Calculated properties

## La2InGa in P4/mmm, (110)-oriented surface, 10.7 Å film
r²SCAN+rVV10+SOC results
electronic DOS in a window of about ±0.2 eV centered on the Fermi energy: 0.793 states/eV per atom

## TiRhSi in Pnma, (100)-oriented surface, 12.4 Å film
SCAN+rVV10 results
work function φ: 3.50 eV

## Rh4PtAl5 in P4/mmm, (110)-oriented surface, 6.2 Å film
DFT (PBEsol) results
work function φ: 4.88 eV

## In4AlN5 in I-4m2, (100)-oriented surface, 6.9 Å film
HSE12 results
remark: doubtful: the cells may differ in a second way, such as a distortion that only some of them made, so their differences needn't come from the stated change
calculated E_g: 1.75 eV

## MgZrZn2 in P4/mmm
MACE-MPA-0 (machine-learned potential) results
elastic stiffness c44: 62.00 GPa
Voigt-Reuss-Hill Poisson ratio ν_VRH: 0.258
longitudinal sound velocity v_l (polycrystalline): 4.506 km/s
aggregate shear-wave velocity V_S: 2.572 km/s
Debye temperature (elastic): 325.9 K

## MgRhSi2 in Cmcm, (010)-oriented surface, 8.9 Å film
DFT (PBEsol) results
electronic DOS in a window of about ±0.2 eV centered on the Fermi energy: 0.342 states/eV per atom

## γ-lithium orthothiophosphate, Br-for-S substitution (site 2 of 3), 1 in 16
r²SCAN+D3(BJ)-ATM results
energy of substitution: 0.45 eV

## CoPdNi2 in Cm
DFT (PBEsol) results
electronic DOS in a window of about ±0.4 eV centered on the Fermi energy: 1.221 states/eV per atom
near-E_F spin polarization: -63.18 %
max. atomic spin moment m_s: 1.806 μ_B

## ScBi3S6 in P2_1/m, neutral vacant Bi site (site 1 of 3), 40-atom cell, from the pure elements
DFT-LDA results
remark: doubtful: it includes the strain energy of another functional's geometry
energy of formation: 2.73 eV

## RhPd3As8 in R-3, (0001)-oriented surface, 6.9 Å film
hybrid DFT (HSE06) results
remark: doubtful: it includes the strain energy of another functional's geometry
γ_surf: 1.32 J m-2

## In5Ga3Te4Se4 in Cm, neutral In vacancy (site 5 of 5), 48-atom cell, from the pure elements
optB88-vdW results
remark: doubtful: it includes the strain energy of another functional's geometry
energy of formation: 2.82 eV

## Ru4Zn2GaGe in P4/mmm, Al-for-Ge substitution, 1 in 4
hybrid DFT (HSE06) results
electronic DOS in a window of about ±0.4 eV centered on the Fermi energy: 0.854 states/eV per atom

## TaRhP in Pnma, (001)-oriented surface, 3.6 Å film
r²SCAN+D3(BJ)-ATM results
γ_surf: 2.50 J m-2

## Ni13Cu3 in Amm2, Co substituting for Ni (site 2 of 7), 1 in 26
DFT (r2SCAN) results
energy of substitution: 0.03 eV

## Cu2Ag3Al4 in Fmm2
PET-OMat-S (machine-learned potential) results
Voigt–Reuss–Hill shear modulus: 26.60 GPa
Young's modulus (Voigt–Reuss–Hill average): 73.05 GPa
frequency of the highest optical mode at Γ in the computed cell: 280.7 cm^-1
Cu5Al4–Ag5Al4 mixing energy (I4/mmm endmembers as reference): 40.73 meV per atom
Voigt-Reuss-Hill Poisson ratio ν_VRH: 0.373
longitudinal sound velocity v_l (polycrystalline): 4.440 km/s

## Hf3ZrTiN5 in R3m, C-for-N substitution (site 2 of 5), 1 in 20
DFT (r2SCAN) results
electronic DOS in a window of about ±0.4 eV centered on the Fermi energy: 0.318 states/eV per atom

## RbPt2Se3 in R-3m
hybrid DFT (HSE06) results
formation energy from the elements: -0.82 eV atom⁻¹

## CuAsSe2 in Pnma
rVV10 results
lowest zone-center optical phonon frequency (negative if imaginary): 23.71 cm^-1

## Nb2Mn3Al in P6_3/mmc, (10-10)-oriented surface, 4.2 Å film
DFT (PBEsol) results
magnetic moment per atom: 0.63 μB per atom

## MgCd3Sn2O6 in Pm, neutral Cd-on-Sn antisite defect (site 2 of 2), 24-atom cell, from the pure elements
DFT-LDA results
remark: doubtful: it includes the strain energy of another functional's geometry
energy of formation: 1.74 eV

## Hf2TaSe6 in R-3, 2D form, 3 layers
r²SCAN+rVV10 results
cleavage energy E_cl: 0.36 J m-2

## CuAgZnSnS4 in P2_1
DFT (PBEsol) results
Cu2ZnSnS4–Ag2ZnSnS4 mixing energy (Pmc21 endmembers as reference): 0.471 meV per atom

## CaCo4Sn6 in I-42m, (001)-oriented surface, 4.6 Å film
mBEEF results
remark: doubtful: it includes the strain energy of another functional's geometry
γ_surf: 1.18 J m-2

## TaRuRhGa in I-4m2
hybrid DFT (HSE06) results
electronic DOS in a window of about ±0.2 eV centered on the Fermi energy: 0.217 states/eV per atom
avg. Fermi velocity v_F: 7.935 10⁵ m/s